{"compound": "orthorhombic (Pca2_1) Hf0.5Zr0.5O2(001) ferroelectric capacitor with N-terminated TiN(111) electrodes at zero bias", "system": "8 cation planes thick, ordered alloy, rock-salt TiN strained to fit the film, abrupt single-domain model, polarization counted from cubic fluorite, with 1/2 H added for each outermost cation at its top interface, polarized toward the top interface, planes counted from the interface that the polarization points away from", "method": "r²SCAN+rVV10", "remark": "not checked against measurements; an electrode reconstructed", "density of states at the Fermi level in cation plane 1 [per eV per cation]": 0.00032, "density of states at the Fermi level in cation plane 2 [per eV per cation]": 1.7e-05, "density of states at the Fermi level in cation plane 3 [per eV per cation]": 1.4e-06, "density of states at the Fermi level in cation plane 4 [per eV per cation]": 1.1e-06, "density of states at the Fermi level in cation plane 5 [per eV per cation]": 1.2e-05, "density of states at the Fermi level in cation plane 6 [per eV per cation]": 0.00013}
{"compound": "interstitial H near the interface of SiO2 on relaxed Si0.5Ge0.5(001)", "system": "0.3 Å into the Si0.5Ge0.5 from interface 1, bonded to 2 Si at charge +1, bonded to 1 Si at charge -1", "method": "TASK", "remark": "one site in one model; the same calculation in HSE06 missed its lab check", "effective correlation energy U (charge 0) [eV]": -0.44}
{"compound": "ZnO", "system": "Ag_{Zn}-H_{i} associate, charge +1, spin 1/2, about Cs symmetry, nucleus: O with 3 Zn at 1.94 to 2.01 Å and 1 Ag at 2.02 Å, 2.02 Å from the atom with the most spin, mean of 2 alike", "method": "HSE06", "remark": "sensitive to the k-mesh", "isotropic ¹⁷O hyperfine coupling a [MHz]": -18.0, "axial ¹⁷O hyperfine coupling b (A∥ = a + 2b) [MHz]": -24.7, "quadrupole coupling eQVzz/h of ¹⁷O [MHz]": -2.69, "field-gradient asymmetry η": 0.39, "net spin on the atom (in its Voronoi cell) [electrons]": 0.146, "net s spin on the atom (in its PAW sphere) [electrons]": 0.003}
{"compound": "the reaction 5 Ti(CH3)Cl3(g) + 11 Si2H6(g) → Ti5Si3(s) + 15 SiH3Cl(g) + 4 SiH4(g) + 5 CH4(g)", "method": "ωB97M(2) with measured sublimation enthalpies and rev-vdW-DF2's formation energy of the solid", "remark": "the same calculation in ωB97M-V missed its lab check", "reaction enthalpy at 298 K [eV]": -8.19}
{"compound": "pristine amorphous Al2O3 surface", "system": "recoil ejection of O from the surface, O sitting 0.71 Å below the top atom, 3-fold coordinated to substrate Al, one run after a 12.44 eV kick straight out along the normal, lateral cell area 1.11 nm², 0 K", "method": "r²SCAN molecular dynamics", "remark": "a learned potential made the glass", "force pulling the O back (at 4.48 fs) [eV/Å]": 4.69, "force pulling the O back (at 9.44 fs) [eV/Å]": 6.27, "force pulling the O back (at 14.34 fs) [eV/Å]": 5.62, "force pulling the O back (at 21.62 fs) [eV/Å]": 3.18, "force pulling the O back (at 30.29 fs) [eV/Å]": 1.38, "force pulling the O back (at 40.03 fs) [eV/Å]": 0.95}
{"compound": "a Ge dangling bond (backed by three Ge) with N in place of the Ge near the interface of SiO2 on Ge(001)", "system": "1.0 Å into the Ge from interface 2", "method": "r2SCAN", "remark": "one site in one model; not checked against measurements", "passivation reaction energy (negative if exothermic) exchanging atoms with N2 molecules and Ge (Fermi level at mid-gap of Ge) [eV]": 1.00}
{"compound": "CH2CHCCH_ads → CHCHCCH_ads + H_ads on aluminum-terminated NiAl(100)", "method": "harmonic transition-state theory on RPBE//rev-vdW-DF2", "log10 of the forward rate constant in s⁻¹ (200 °C)": 1.9, "log10 of the forward rate constant in s⁻¹ (300 °C)": 3.9, "log10 of the forward rate constant in s⁻¹ (400 °C)": 5.4, "log10 of the backward rate constant in s⁻¹ (300 °C, per site at unit coverages)": 3.3, "log10 of the reaction probability per collision from the gas (300 °C)": 0.0}
{"compound": "Rh(acac)3 adsorbed on Rh(100)", "system": "acac: acetylacetonate", "method": "optB88-vdW//rev-vdW-DF2", "remark": "the same calculation in rev-vdW-DF2 missed its lab check on binding energies", "harmonic free energy of adsorption at 10 Pa (200 °C) [eV]": -1.27, "harmonic free energy of adsorption at 10 Pa (300 °C) [eV]": -0.90, "harmonic free energy of adsorption at 10 Pa (400 °C) [eV]": -0.53}
{"compound": "MoP", "space_group": "P-6m2", "system": "Ag migration by the vacancy mechanism, on P's site, paired with a vacancy of P, rich limits set by the pure elements or spontaneous vacancies, ignoring other compounds", "method": "r2SCAN", "remark": "this method missed its lab check; diffusion in real samples may be far faster", "activation energy of diffusion with equilibrium vacancies (Mo-rich) [eV]": 3.55, "activation energy of diffusion with equilibrium vacancies (P-rich) [eV]": 4.96}
{"compound": "AlN(10-10), with one NH2 on each top Al and one H on each top N", "system": "reaction N-AlMeCl* + NH2 → N-AlCl(NH2)* + Me (ligand's substitution by a radical; following N-H* + AlMe2Cl → N-AlMeCl* + CH4; the grafted Al is bonded to one N and one NH2 of the surface), 0.93 nm² cell", "method": "HSE06-D3(BJ)//r²SCAN+rVV10", "computed gap of the thin slab with its surface states (before the step) [eV]": 4.94, "highest occupied level of the slab (before the step, relative to vacuum) [eV]": -6.44, "lowest unoccupied level of the slab (before the step, relative to vacuum) [eV]": -1.50, "computed gap of the thin slab with its surface states (after the step, with any gaseous product gone) [eV]": 4.84, "highest occupied level of the slab (after the step, with any gaseous product gone, relative to vacuum) [eV]": -6.36, "lowest unoccupied level of the slab (after the step, with any gaseous product gone, relative to vacuum) [eV]": -1.53}
{"compound": "low-density a-InGaZnO4 (ρ = 5.24 g/cm³)", "system": "O atom (bonded to 2 In and 1 Ga; 2.93 Å from the defect) at an O vacancy with one H 2.1 Å away (charge -1; as H on metal; the missing O was bonded to 2 Ga and 1 Zn; the metals nearest to the vacant site are Ga at 1.4 Å, Ga at 1.4 Å, Zn at 1.9 Å, Ga at 3.8 Å and In at 3.8 Å)", "method": "r2SCAN", "remark": "such values missed their lab check; a learned potential made the glass; metals trap two of the electrons, and in HSE06 such forms are almost never as stable as charge +1", "quadrupole coupling C_Q of ¹⁷O [MHz]": 4.90, "field-gradient asymmetry η": 0.58}
{"compound": "solid Mg(C7H19Si2)2(C4H10O) (C7H19Si2 has SMILES C[Si](C)(C)[CH-][Si](C)(C)C, C4H10O has SMILES CCOCC)", "system": "crystallizing as discrete molecules in C2221, with Z = 2 for the primitive cell", "method": "PBE0-D4//rev-vdW-DF2", "remark": "the same calculation in rev-vdW-DF2 missed its lab check on differences between like compounds", "static sublimation energy (no vibrations) [kJ/mol]": 132.6, "sublimation enthalpy at 298 K (estimated as the static energy minus 2RT) [kJ/mol]": 127.6, "D4 dispersion part of the static sublimation energy [kJ/mol]": 140.2}
{"compound": "Ga vacancy near the SiO2/GaN(1-100) interface", "system": "distance from interface 2 into GaN = 1.5 Å, 4 bonds to N", "method": "HSE06", "remark": "one site in one model; this method missed its lab check", "transition level above valence band of amorphous SiO2 (-1/-2) [eV]": 3.02, "transition level below conduction band of amorphous SiO2 (-1/-2) [eV]": 4.45}
{"compound": "ZnTe", "system": "F_{Te}, relaxed off-site F configuration, +1 charge state", "method": "r2SCAN", "distance from F to Zn (the 2 nearest Zn among the neighbors of F and of its starting site) [Å]": 2.01, "stretching force constant between F and Zn (the 2 nearest Zn among the neighbors of F and of its starting site) [eV/Å²]": 3.3, "distance from F to Zn (the 3rd to 4th nearest Zn among the neighbors of F and of its starting site) [Å]": 3.84, "stretching force constant between F and Zn (the 3rd to 4th nearest Zn among the neighbors of F and of its starting site) [eV/Å²]": -0.2}
{"compound": "amorphous Ga-Zn-O with Ga:Zn = 1:1", "system": "O atom (bonded to 3 Ga at 1.87 to 1.95 Å), quenched structure 5, no defects", "method": "r2SCAN", "remark": "such values missed their lab check; a learned potential made the glass", "quadrupole coupling C_Q of ¹⁷O [MHz]": 5.69, "field-gradient asymmetry η": 0.58}
{"compound": "β-Si3N4(0001) with 6.0 NH2 and 6.0 NH per nm²", "system": "band of the N-H stretch of NH bonded to two Si (one mode per cell) at the reacting site after the step N-H* + HfI4 → N-HfI3* + HI, 1.5 nm² cell", "method": "rev-vdW-DF2", "remark": "not checked against measurements; the product may have lower forms", "infrared intensity (per cell, field normal to the surface) [km/mol]": 3.4}
{"compound": "amorphous Ga-Zn-O with Ga:Zn = 2:1", "system": "O atom (bonded to 1 Ga and 3 Zn at 1.87 to 2.22 Å), quenched structure 7, no defects", "method": "HSE06 on r²SCAN geometries", "remark": "such values missed their lab check; a learned potential made the glass; the sign means little, as η is near 1", "quadrupole coupling C_Q of ¹⁷O [MHz]": -2.56}
{"compound": "amorphous HfO2 with 6.7 F per nm²", "system": "surface Hf atom (bonded to 3 O and 3 F, and to Cl of the adsorbate; 2.7 Å below the adsorbate-free surface's top heavy atom) beside intact adsorbed AlCl3, coverage 0.84 per nm²", "method": "r²SCAN+rVV10", "remark": "one small patch, and a learned potential made the glass; the surface is metastable, as it has a lower form", "shortest bond length Hf-O [Å]": 1.95, "longest bond length Hf-O [Å]": 2.03, "shortest bond length Hf-F [Å]": 2.19, "longest bond length Hf-F [Å]": 2.22, "bond length Hf-Cl (to the adsorbate) [Å]": 2.77}
{"compound": "a single Co adatom at a B step (with a triangular microfacet) of Ru(0001)", "method": "RPBE", "energy at the step's foot relative to the terrace [eV]": -0.467}
{"compound": "W", "space_group": "Im-3m, #229", "system": "free-standing 0.46 nm thick (111) film, conduction along [10-1] at 300 K, 5 atomic planes thick", "method": "r2SCAN", "remark": "not checked against measurements; very sensitive to the Fermi level", "ratio to the bulk's conductivity (at the same constant relaxation time)": 0.159}
{"compound": "gaseous Mo(vtms)(CO)5", "system": "name: pentacarbonyl(vinyltrimethylsilane)molybdenum", "method": "binary-encounter-Bethe (BEB) theory on Hartree-Fock orbitals with an ωB97M-V threshold", "remark": "not checked against measurements", "electron-impact ionization rate coefficient (Maxwellian electrons, kT = 2 eV) [m³/s]": 1.1e-15, "electron-impact ionization rate coefficient (Maxwellian electrons, kT = 3 eV) [m³/s]": 7.1e-15, "electron-impact ionization rate coefficient (Maxwellian electrons, kT = 5 eV) [m³/s]": 4.1e-14, "electron-impact ionization rate coefficient (Maxwellian electrons, kT = 10 eV) [m³/s]": 2.1e-13}
{"compound": "bare Cu(111) surface", "system": "N atom (bonded to 2 C and Si) of intact adsorbed (di-sec-butylamino)silane, adsorption density 1.14 nm⁻²", "method": "PBEsol ΔSCF on r²SCAN+rVV10 geometries", "remark": "its lab check passed, but had no case like this", "core-level N 1s binding energy (from the Fermi level, calibrated to one measured line) [eV]": 398.24}
{"compound": "elementary step SiH2Cl2* → SiHCl2* + H* on the Co/Si-terminated CoSi(100) surface precovered by 1.3 iPr-amd nm⁻²", "system": "1.56 nm² cell, iPr-amd: N,N'-diisopropylacetamidinate", "method": "rev-vdW-DF2", "Si-H distance in the transition state (breaking bond) [Å]": 2.64, "magnitude of the transition state's imaginary frequency (rigid slab) [cm-1]": 443, "net Bader charge on the adsorbate in the transition state [e]": -0.50, "zero-point correction to the forward barrier [eV]": -0.07}
{"compound": "near-interfacial V_O in Si0.75Ge0.25(001)/SiO2/HfO2 (Si0.75Ge0.25 pseudomorphic to Si)", "system": "2.6 Å into the amorphous SiO2 from interface 1, the upper (001) face of Si0.75Ge0.25 against SiO2, total charge 0, reaction: among the atoms of Si-Si + H2O, a step that breaks Si-H and O-H and forms Si-H and O-H", "method": "r2SCAN", "remark": "one path at one site in one model; a more direct path may be much lower; not checked against measurements", "forward barrier [eV]": 3.04, "reverse barrier [eV]": 3.04}
{"compound": "rock-salt MgO with 2 Cd for Mg in 16 formula units", "system": "one quasi-random cell, stress-free, space group Fmmm, pseudocubic axes a ≤ b ≤ c", "method": "PBEsol on r²SCAN+rVV10 geometries", "remark": "not checked against measurements", "mean Born effective charge of Cd along a [e]": 2.15, "mean Born effective charge of Cd along b [e]": 2.15, "mean Born effective charge of Cd along c [e]": 2.12, "mean Born effective charge of Mg along a [e]": 2.02, "mean Born effective charge of Mg along b [e]": 2.02, "mean Born effective charge of Mg along c [e]": 2.02}
{"compound": "Al(CH3)2Cl on Cp-covered Al3Sc(111) (mixed Al/Sc termination, initially 3.0 Cp ligands per nm²)", "system": "A = 2.03 nm²", "method": "r²SCAN+rVV10//rev-vdW-DF2", "remark": "the same calculation in rev-vdW-DF2 missed its lab check on clean surfaces; the surface itself rearranges; an adsorbed state may be short-lived; may include a further rebuilding of the surface; the clean surface's cell may differ in width", "change in adsorption energy from the clean surface (positive if weaker) [eV]": 0.57}
{"compound": "GaAs", "space_group": "F-43m, #216", "system": "ordered alloy with Ge on 1 of 8 Ga sites, neutral Ga7GeAs8 supercell, space group F-43m, (111)[11-2] shear, all other stress components relaxed", "method": "RPBE", "true shear stress (at 1.4% shear strain) [GPa]": 0.34, "true shear stress (at 3.5% shear strain) [GPa]": 0.82, "true shear stress (at 7% shear strain) [GPa]": 1.54, "true shear stress (at 10.5% shear strain) [GPa]": 2.16, "true shear stress (at 14% shear strain) [GPa]": 2.66, "true shear stress (at 17.5% shear strain) [GPa]": 3.10}
{"compound": "ordered Hf0.5Zr0.5O2", "space_group": "Pc, #7", "system": "N_{O}-W_{Hf} associate, polar orthorhombic phase, Hf and Zr in alternate (001) planes, charge +3, at a 3-fold site of O, C1 symmetry, local vibrational mode: the 2nd highest of 2", "method": "r2SCAN", "remark": "its lab check passed, but had no case like this; the structure may be metastable in r2SCAN; may lie within the host's longitudinal optical band", "harmonic wavenumber [cm-1]": 830, "harmonic wavenumber (¹⁵N in place of ¹⁴N at the defect's N) [cm-1]": 816, "harmonic wavenumber (¹⁸O in place of ¹⁶O at an O 1.46 Å from the defect's N) [cm-1]": 808}
{"compound": "O2* on Ir(211) with C5H5 preadsorbed at 1.6 nm⁻²", "system": "A = 1.82 nm²", "method": "rev-vdW-DF2", "net Bader charge on the adsorbate [e]": -0.80, "work function change on adsorption [eV]": 0.17, "highest harmonic wavenumber of the adsorbate [cm-1]": 567}
{"compound": "non-crystalline Ga2O3", "system": "O atom (bonded to 3 Ga at 1.85 to 1.97 Å), quenched structure 5, no defects", "method": "HSE06 on r²SCAN geometries", "remark": "such values missed their lab check; a learned potential made the glass", "quadrupole coupling C_Q of ¹⁷O [MHz]": 5.22}
{"compound": "single Co adatom on a coherently strained Ru bilayer on a substrate of Pt(111)", "method": "RPBE", "remark": "not checked against measurements; the added element's arrangement is assumed", "hopping diffusion barrier in the easiest direction [eV]": 0.296}
{"compound": "initially unpassivated 4H-SiC(11-20) with 18.6 nm⁻² adsorbed F", "system": "cell area 1.07 nm²", "method": "HSE06//r²SCAN+rVV10", "remark": "a rebuilt layer, which a real surface needn't reach; r2SCAN+rVV10 missed its lab check on level shifts", "highest occupied level of the slab's upper half (relative to vacuum) [eV]": -7.57, "lowest unoccupied level of the slab's upper half (relative to vacuum) [eV]": -5.10}